{"formula": "InSbO₄", "sg": "P2₁/c", "xc": "DFT (r2SCAN)", "shear modulus of elasticity [GPa]": 90.7, "tensile modulus [GPa]": 235, "Poisson ratio (ν)": 0.29, "D_calc [g/cm^3]": 6.81, "bulk modulus [GPa]": 185, "universal anisotropic index": 1.6, "measured": "InSbO4 (tetragonal, P42/mnm): density = 6.89 g/cm³ (calculated from lattice parameters)"}